First-principles data

wurtz-stannite Cu2ZnSiS4, -3.6% equibiaxial strain in (001), other strain components zero by PBEsol (remark: doubtful) => energy relative to the unstrained cell 32.50 meV/atom
zinc-blende CdS (F-43m), +1.5% biaxial strain in the (110) plane, other dimensions held by PBEsol => mean electron mass 0.11 m_e; vs experiment: unstrained CdS (P63mc): electron mass = 0.2 m_e (at Γ)
ZrTaSiGe (Pmm2), -1% biaxial strain parallel to (010) by PBEsol => volume 17 Å³/atom
MnFe2 (P-3m1), -1% biaxial strain parallel to (0001) by PBEsol => density of states within about 0.2 eV of the Fermi level 1.173 states/eV per atom, spin polarisation near the Fermi level 51.52 %, largest spin moment on one atom 2.070 μB, mean in-plane stress, positive in tension -5.437 GPa